Simulation summary

r2SCAN+rVV10 gives a single rhodium adatom at a close-packed step of Ir(100) a closest Ir contact distance at the base of the step of 2.55 Å, a net Bader charge at the bottom of the step of 0.10 e and a magnitude of the Hirshfeld spin moment at the step's foot of 0.00 μB.
PBEsol + Boltzmann transport predicts that Ti₂Rh (space group I4/mmm) (remark: the same calculation in r2SCAN missed its lab check) has a ρa(373 K), phonon-limited of 10.7 μΩ·cm, a phonon-limited electrical resistivity along c at 373 K of 19.1 μΩ·cm and a directionally averaged electron-phonon resistivity at 373 K of 12.6 μΩ·cm.
r2SCAN-D4//ωB97X-D3(BJ) predicts that the gas-phase dissociative electron attachment e⁻ + InMe(acac) → In(acac) + CH3⁻ (acac: acetylacetonato) (remark: not checked against measurements) has a 0 K thermochemical threshold energy of 0.83 eV.
LAK on r2SCAN geometries predicts that an O atom (bonded to 3 Ga; 2.55 Å from the defect) at an O vacancy holding one H (charge -1; as H on metal; the missing O was bonded to 1 In, 1 Ga and 1 Zn; nearest metals In at 1.6 Å, Ga at 1.7 Å, Zn at 2.5 Å, Zn at 2.7 Å and Ga at 3.7 Å) in non-crystalline InGaZnO₄ (remark: such values missed their lab check; a learned potential made the glass; metals trap two of the electrons, and in HSE06 such forms are almost never as stable as charge +1) has a ¹⁷O quadrupole coupling constant (C_Q) of 5.33 MHz.
r2SCAN-D4//ωB97X-D3(BJ) gives the gas-phase reaction Si(CH3)3(NHSi(CH3)3) + cyclo[NHSiH2NHSiH2] → Si(CH3)3(NHSiH2NHSiH2NHSi(CH3)3) (second reactant: a molecular model of a silazane ring of two Si; surface modeled: silicon nitride) (remark: not checked against measurements; a structure keeps a stray imaginary mode) a H(TS) − H(separated reactants) at 298 K on the singlet (S = 0) surface of 74.1 kJ/mol.
harmonic transition-state theory on r2SCAN+rVV10//rev-vdW-DF2 gives the reaction SiH2Cl2* → SiH2Cl* + Cl* on Co/Si-terminated CoSi(100) precovered with 8.5 Cl per nm² (A = 1.17 nm²) (remark: the same calculation in rev-vdW-DF2 missed its lab check on clean surfaces' barriers; the surface itself rearranges; the layer rearranges into a higher form than its reference, and a lower one may exist; the slab's lower magnetic state isn't used) a log10 of the reverse reaction rate per site in s⁻¹ at unit coverages and 300 °C of 4.7.
HSE06 hybrid DFT gives the C_O–Mg_Hf center in monoclinic HfO₂ (global-minimum configuration found for each charge state) (remark: the supercell may bias an open shell's anisotropy; a charge isn't stable at this strain; not checked against measurements) a formation energy relative to the unstrained crystal at +1.5% hydrostatic volume strain, charge +1, Fermi energy at the valence band edge of 14 meV and a formation enthalpy change of the defect in charge state +1 with +2% equibiaxial strain in the (001) plane, Fermi energy at the valence-band edge of -63 meV.
r2SCAN meta-GGA gives Sn_P in cubic GaP (in the q = -1 charge state) a Sn self-force constant (same in all directions) of 13.8 eV/Å².
B3LYP-D4/C-PCM with no outer waters gives [Sn(C₅H₇O₂)(OH)₃(H₂O)] in aqueous solution (distorted octahedral, singlet, ligand bound by 2 carbonyl O; ligand, in any protonation state: acetylacetonate) a highest harmonic vibrational frequency of 3803 cm^-1.
HSE06 on r2SCAN geometries predicts that an In atom (neighbours O at 2.09, 2.11, 2.13 and 2.13 Å; nearest metal Ga at 3.39 Å; 2.12 Å from the defect) at an O vacancy (charge +1; the missing O was bonded to 3 In; nearest metals In at 2.1 Å, In at 2.1 Å, In at 2.1 Å, Ga at 3.5 Å and In at 3.8 Å) in amorphous In-Ga-Zn oxide (In:Ga:Zn = 3:1:1) (remark: not checked against measurements; a learned potential made the glass; this method's Ga and In couplings were 30 to 70% too small in two measured radicals; the isotropic part lacks core polarization; this form is never the stable one in HSE06) has a ¹¹⁵In isotropic hyperfine coupling constant of 545 MHz, a principal hyperfine parameter Aii of ¹¹⁵In (smallest in magnitude) of 519 MHz, an intermediate-magnitude principal value of the ¹¹⁵In hyperfine tensor of 523 MHz and a ¹¹⁵In hyperfine coupling tensor principal component (largest in magnitude) of 594 MHz.
PBEsol + Kubo-Greenwood predicts that amorphous W65P35 (melt-quenched, atoms at rest) (remark: the same calculation in r2SCAN missed its lab check on glasses; a learned potential made the glass) has a residual (temperature-independent) part of the resistivity of 168 μΩ·cm.
optB88-vdW//r2SCAN+rVV10 predicts that the reaction [C4H10O2Si]H* + Ru(EtCp)2 → [C4H10O2Si]Ru(EtCp)* + EtCpH (Ru(EtCp)2 = bis(ethylcyclopentadienyl)ruthenium) at a full inhibitor layer of butyltrihydroxysilane (bound by Si(nBu)(OH)3 + H* → SiC4H11O2* + H2O; 2.8 per nm²), less one molecule per cell, on amorphous SiO2 with 4.1 OH per nm² (1.45 nm² cell) (remark: not checked against measurements; one patch of a glass that a learned potential made; the slab has a lower form) has a reaction energy from the separated reactants to the adsorbed products of -0.32 eV.